Calculated properties

r²SCAN+D3(BJ) predicts that a neutral Al antisite on the In site in InAlN<sub>2</sub> [#156] (36-atom cell, from the pure elements) (remark: doubtful: it includes the strain energy of another functional's geometry) has a formation energy of -3.31 eV.

optB88-vdW predicts that a neutral vacancy on the O sublattice (next to 2 Ta) in YTaO<sub>4</sub> [#119] (30-atom cell, from the pure elements) (remark: doubtful: it includes the strain energy of another functional's geometry) has a formation energy of 6.84 eV.